Simulation summary

compound & space group & system & theory & remark & result \\
\hline
α-Al2O3 & R-3c & N on O's site next to Zn on Al's site, charge -1, spin 1/2, about C1 symmetry, nucleus: Al with 1 N at 1.86 Å and 5 O at 1.86 to 2.01 Å, 1.86 Å from the atom with the most spin & HSE06 hybrid DFT & - & aluminum-27 nuclear quadrupole coupling eQV_zz/h -9.17 MHz; EFG asymmetry parameter η 0.28; atomic spin population (Voronoi partitioning) 0.000 electrons; atomic s spin population ρ$_s$ (PAW sphere) -0.004 electrons; integrated p spin density inside the atomic PAW sphere -0.004 electrons; d-projected spin magnetization within the atom's PAW sphere 0.002 electrons \\
an N vacancy near the interface of HfO2 on GaN(0001) & - & 1.5 Å into the GaN from interface 1, the Ga face, (0001), of GaN against HfO2 & HISS & one site in one model; a metastable level in HSE06; the defect moves or rebonds away from this site; includes a wider rearrangement of the stack; the same calculation in HSE06 missed its lab check & E(+3/+2) − E$_V$, with E$_V$ of GaN 2.11 eV; E(+2/+1) − E$_V$, with E$_V$ of GaN 1.84 eV \\
Zr substituting for Ni at the Σ5 (310)[001] symmetric tilt grain boundary in CsCl-type NiAl & - & coverage of 1 Zr per 0.52 nm² of grain boundary, strained in tension perpendicular to the boundary at 0 K without Poisson contraction, 112-site bicrystal supercell with a smallest lateral dimension of 5.7 Å and boundaries separated by 13 Å & r2SCAN meta-GGA & - & average transverse stress at the stress maximum along the load axis, positive in tension 13.3 GPa; tangential stress on the boundary plane at the peak normal stress 0.0 GPa \\
a-InGaZnO (In:Ga:Zn = 2:1:1) & - & O atom (bonded to 1 In and 2 Ga at 1.81 to 2.20 Å), quenched sample no. 8, free of defects & HSE06 on r²SCAN geometries & such values missed their lab check; a learned potential made the glass & C_Q (e²qQ/h) of ¹⁷O -4.77 MHz \\